| crystal | space group | case | method | remark | result |
|---|---|---|---|---|---|
| K2CAs2 | C2/m | - | r2SCAN+D3(BJ) | doubtful | CBM effective mass 1.17 mₑ |
| Sr3Pb3Sn2O2 | R-3m | 2 + 2 superlattice | PBEsol | - | density of states within about 0.4 eV of the Fermi energy 0.323 states/eV per atom |